Calculated properties

[HSE06-D3(BJ)//r2SCAN+rVV10] bare α-quartz SiO2(0001), closed by siloxane bridges, reaction ZrCp(NMe2)3 → Zr(C5H5)(NMe2)2* + NMe2* (dissociative adsorption), 1.44 nm² cell (remark: not checked against measurements; another bond may react more easily; may be largely strain): reaction energy (from the separated reactants to the product) = 2.09 eV
[harmonic transition-state theory on optB88-vdW//rev-vdW-DF2] transfer of the cyclic CCHCHCHCH ligand from adsorbed Mo(cyclo[CCHCHCHCH])(CO)2(NO) to the Mo(110) surface, giving Mo(CO)2(NO)* and cyclo[CCHCHCHCH]* (remark: the same calculation in rev-vdW-DF2 missed its lab check on barriers; a ligand is bound by another atom than usual; an adsorbate's ring lies on the surface, and has nearly left its metal; the barrier may be far too high, as the path may not begin at the reactant's lowest pose): log10 of the forward rate constant in s⁻¹ (200 °C) = -0.3, log10 of the forward rate constant in s⁻¹ (300 °C) = 2.0, log10 of the forward rate constant in s⁻¹ (400 °C) = 3.7
[r2SCAN-D4//ωB97X-D3(BJ)] gas-phase dissociative ionization e⁻ + Ti(SiH3)(NMe2)3 → Ti(NMe2)3⁺ + SiH3 + 2 e⁻ (remark: not checked against measurements): thermochemical threshold energy at 0 K = 7.86 eV
[optB88-vdW//rev-vdW-DF2] the reaction Ni(dmap)2(g) + 2 AlH(CH3)2(g) → Ni(s) + 2 Al(dmap)(CH3)2(g) + H2(g), dmap: 1-dimethylamino-2-propoxide (remark: this method missed its lab check, putting depositions too far uphill): electronic reaction energy = -4.96 eV, reaction free energy with each gas at 1 bar (200 °C) = -4.60 eV, reaction free energy with each gas at 1 bar (300 °C) = -4.54 eV, reaction free energy with each gas at 1 bar (400 °C) = -4.49 eV
[DFT-PBEsol] As diffusion along the Σ11 [1-10] symmetric tilt boundary with a (113) boundary plane in fcc Rh (remark: the same calculation in r2SCAN missed its lab check): activation energy including any defect formation (along [1-10]) = 2.66 eV, activation energy including any defect formation (along [33-2]) = 3.08 eV, activation energy in the easiest direction minus the bulk's = -0.46 eV, activation energy in the easiest direction minus the bulk's, plus the segregation energy = -0.96 eV
[PBE0-D3(BJ)/SMD//B3LYP-D4] aqueous reaction ZrF3-NH2 + F⁻ (Zr–N cleavage, cluster model of an oxidized Zr nitride surface), 1 M etchant, 3 more waters treated explicitly, bond from the metal to the incoming group forms first (remark: this method missed its lab check; the metal has fewer neighbors than in many solids, so may react far more easily than its film; the metal may hold too few waters; ωB97M-V's barriers on metals are below measured ones): Gibbs energy barrier at 25 °C (largest rise from the reactants or any minimum reached first) = 51.3 kJ/mol, log10 of the Eyring rate per bond in s⁻¹ (25 °C, 1 mol/L of etchant) = 3.8
[PBEsol on HSE06 geometries] a-HfO2 on a-In3GaZn2O8, N on O's site with added H (charge 0; 0.9 Å into the amorphous In3GaZn2O8 from the interface; nearest its centre are H at 0.5 Å, N at 0.5 Å and Ga at 2.0 Å) in a stack (remark: atoms' shifts narrowly missed their lab check; one small model of the interface): initial-state O 1s binding-energy shift caused by the defect (one atom 3.0 Å from the defect's centre) = -0.07 eV, initial-state O 1s binding-energy shift caused by the defect (one atom 3.1 Å from the defect's centre) = 0.01 eV, initial-state Hf 4f binding-energy shift caused by the defect (one atom 3.2 Å from the defect's centre) = -0.01 eV, initial-state O 1s binding-energy shift caused by the defect (one atom 3.3 Å from the defect's centre) = -0.01 eV, initial-state O 1s binding-energy shift caused by the defect (mean over 2 atoms 3.4 Å from the defect's centre) = -0.01 eV, initial-state In 3d binding-energy shift caused by the defect (one atom 3.4 Å from the defect's centre) = 0.02 eV
[optB88-vdW//rev-vdW-DF2] TiI4* dissociation to TiI3* + I* on the Ti5Si3(0001) surface exposing both Si and Ti (remark: the same calculation in rev-vdW-DF2 missed its lab check; the program warned about an electronic state; it probably has a faster way to split; no saddle, as the path falls straight to the products; further bonds break past the saddle; the top lies below the separated reactants or products): energy of the proposed path's top above the adsorbed reactant = -0.06 eV, energy of the proposed path's top relative to the gas-phase reactant = -3.61 eV
[DFT-r2SCAN] SiO2 on Si0.75Ge0.25(001) with the in-plane lattice parameter of the Si0.75Ge0.25 fixed to that of Si, Si dangling bond (backed by two Si and one Ge, a model of the Pb1 centre) with added H near the interface, at a depth of 1.0 Å in the Si0.75Ge0.25 from interface 1 (remark: one site in one model; a lower structure may be missing; the same calculation in HSE06 missed its lab check): binding energy (positive if bound) relative to a free H atom (charge 0 before and after) = 3.33 eV, binding energy (positive if bound) relative to a free H atom (Fermi level at the VBM of Si0.75Ge0.25) = 3.33 eV, binding energy (positive if bound) relative to a free H atom (Fermi level at mid-gap of Si0.75Ge0.25) = 3.33 eV, binding energy (positive if bound) relative to a free H atom (Fermi level at the CBM of Si0.75Ge0.25) = 3.33 eV
[PBEsol (partly with r2SCAN force constants) + T-matrix] m-HfO2, B atom occupying a Hf lattice site, relaxed off-site B, interstitial–vacancy-like configuration, defect charge +3 (remark: not checked against measurements; the defect's scattering is probably a little low; a charged defect's resonance can depend on the cell's size; the host's anharmonic force constants fit less well than usual): lowest resonant phonon-scattering frequency (sharp or broad, from the scattering phase shifts) = 3.0 THz
[DFT-r2SCAN] BaTiO3 [P4mm], (110) facet, tetragonal perovskite structure, 16.8 Å slab, relaxed in the 1×1 cell, a cut that shares one atomic plane's atoms between the two sides, with O outermost on both sides, for the Ba atom 0.98 Å below the outermost atom (remark: in r2SCAN the structure is unstable, or nearly so, even before it's strained; may depend on the slab's thickness): outward displacement from the bulk site = 0.17 Å, lateral displacement from the bulk site = 0.09 Å, Bader charge = 1.60 e, shortest Ba-O distance = 2.62 Å
[ωB97X-D3(BJ)] transition state for the gas-phase silylation reaction Rh(CH2CHCH2)3 + Si2Cl6 → Rh(CH2CHCH2)2(SiCl3) + SiCl3CH2CHCH2, singlet reaction channel: Rh-C distance (breaking bond) = 2.40 Å, Rh-C Mayer bond order (breaking bond) = 0.71, Si-Si distance (breaking bond) = 2.88 Å, Si-Si Mayer bond order (breaking bond) = 0.48, Rh-Si distance (forming bond) = 3.62 Å, Rh-Si Mayer bond order (forming bond) = 0.07
[DFT-r2SCAN] amorphous Ga-Zn mixed oxide with a molar Ga-to-Zn ratio of 2:1, O atom (bonded to 3 Ga; 3.85 Å from the defect) at interstitial H (charge -1; as H on metal; nearest metals Ga at 1.6 Å, Ga at 2.0 Å, Ga at 2.5 Å, Ga at 3.1 Å and Zn at 3.4 Å) (remark: such values missed their lab check; a learned potential made the glass; usually not the lowest form at this charge): quadrupole coupling C_Q of ¹⁷O = 5.76 MHz, field-gradient asymmetry η = 0.06
[DFT-HSE06] As2Se3 [C2/m], Pt interstitial defect: distance from the Pt atom to its nearest neighbour, As (charge +2) = 2.32 Å, distance from the Pt atom to its nearest neighbour, As (charge 0) = 2.37 Å, distance from the Pt atom to its nearest neighbour, Se (charge -2) = 2.42 Å
[PBEsol on HSE06 geometries] h-BN [P63/mmc], N on B's site, at the measured lattice, charge -1, spin 1/2, about Cs symmetry, nucleus: N with 1 N at 1.42 Å and 2 B at 1.43 to 1.47 Å, 1.42 Å from the atom with the most spin, mean of 2 alike (remark: a lower, rearranged state exists): isotropic ¹⁴N hyperfine coupling a = -4.37 MHz, axial ¹⁴N hyperfine coupling b (A∥ = a + 2b) = 0.98 MHz, quadrupole coupling eQVzz/h of ¹⁴N = 3.45 MHz, net spin on the atom (in its Voronoi cell) = 0.018 electrons
[DD-r2SCAN] diamond cubic Si [Fd-3m], Bi on Si's site next to a vacancy of Si, in its lowest form at each charge (remark: the spin is unsure): relaxation volume (charge +1, Fermi level at the valence band top) = 2.7 Å³, relaxation volume (charge +1, Fermi level at the conduction band bottom) = 0.0 Å³, slope of the formation energy with tensile biaxial strain in the (001) plane (charge +1, Fermi level at the valence band top, minimum over orientations) = -27 meV/%, slope of the formation energy with tensile biaxial strain in the (001) plane (charge +1, Fermi level at the valence band top, maximum over orientations) = -10 meV/%, slope of the formation energy with tensile strain under uniaxial stress along [110] (charge +1, Fermi level at the valence band top, minimum over orientations) = -64 meV/%, slope of the formation energy with tensile strain under uniaxial stress along [110] (charge +1, Fermi level at the valence band top, maximum over orientations) = 55 meV/%
[PBE0-D4//rev-vdW-DF2] volatilization of 2 formula units of crystalline MoSF4 as one Mo2F8S2 molecule, chain structure, space group Pca21, 24 formula units per primitive cell (remark: the same calculation in rev-vdW-DF2 missed its lab check on differences between like compounds; the volume may be wrong, to judge by measurements): static sublimation energy (no vibrations) = 104.3 kJ/mol, sublimation enthalpy at 298 K (estimated as the static energy minus 2RT) = 99.3 kJ/mol
[G0W0@ωB97X-D3(BJ)//ωB97X-D3(BJ)] gaseous GeH2(NH2)2, name: diaminogermane (remark: not checked against measurements): binding energy of occupied level 7 (counted from the highest, with levels of like energy grouped) = 26.3 eV, binding energy of occupied level 8 (counted from the highest, with levels of like energy grouped) = 26.8 eV
[DFT-r2SCAN] O vacancy near the interface of the (001) face of monoclinic HfO2 on amorphous SiO2, m-HfO2 side of interface 1, defect-interface separation 1.5 Å (remark: one site in one model; a metastable level in HSE06; the defect moves or rebonds away from this site; its rebonding leaves an atom further out short of a bond; the same calculation in HSE06 missed its lab check): transition level above valence band of monoclinic HfO2 (+1/0) = 2.97 eV
[r2SCAN+rVV10] one C atom on free-standing graphene with a Stone-Thrower-Wales defect, saddle-point configuration for penetration (remark: bonds of the sheet break open; changing places with one of the sheet's atoms may be far easier): net spin moment = 0.00 μB
[r2SCAN ΔSCF on r2SCAN+rVV10 geometries] Ru(0001)-p(2×2)-O (θ = 1/4, hcp sites), C atom (bonded to 3 H and N; C-N 1.46 Å) of intact adsorbed Hf(NEtMe)4, surface concentration Γ = 0.57 nm⁻² (remark: not checked against measurements): initial-state part of the C 1s shift (relative to C bonded to 3 H and N in gaseous Hf(NEtMe)4, a mean over 4 such atoms, after adding the adsorbate-free surface's work function) = 1.92 eV
[transition-state theory on HSE06-D3(BJ)//r2SCAN+rVV10] otherwise H-covered GaN(0001), reaction N2H4(g) + CH3* → N2H3* + CH4(g) (exchange with a surface group; the molecule's H atom bonds to the surface group's C atom, and the rest of the molecule stays on the surface) at a surface Ga atom, H on three top atoms in four, a neighbouring Ga bears H, 1.05 nm² cell (remark: not checked against measurements): log10 of the rate of crossing the barrier in s⁻¹ (from the gas at 1 Torr, per free site, 700 °C) = 4.2, log10 of the rate of crossing the barrier in s⁻¹ (from the gas at 1 Torr, per free site, 900 °C) = 3.7, log10 of the rate of crossing the barrier in s⁻¹ (from the gas at 1 Torr, per free site, 1100 °C) = 3.3, log10 of the rate constant of crossing the barrier in s⁻¹ (from the adsorbed state, 700 °C) = 5.6, log10 of the rate constant of crossing the barrier in s⁻¹ (from the adsorbed state, 900 °C) = 6.9, log10 of the rate constant of crossing the barrier in s⁻¹ (from the adsorbed state, 1100 °C) = 7.8
[optB88-vdW//rev-vdW-DF2] C2H4 surface species on a NiAl(100) slab with aluminum termination (remark: the same calculation in rev-vdW-DF2 missed its lab check on binding energies): harmonic free energy of adsorption at 10 Pa (200 °C) = -0.66 eV, harmonic free energy of adsorption at 10 Pa (300 °C) = -0.42 eV, harmonic free energy of adsorption at 10 Pa (400 °C) = -0.18 eV
[r2SCAN+rVV10] hydroxylated (1-102) surface of α-Al2O3, with terminal and bridging OH at 4.1 and 4.1 nm⁻² respectively, etch step *Al + *OH + HF(g) + NH3(g) → *Al-F + H2O(g) + NH3(g) (HF turning OH into H2O, with NH3 as the proton's relay), computational cell spanning 1.22 nm² in the surface plane: change in the cell's outward dipole (after the step, with any gaseous product gone, from the surface before the step) = -0.26 e Å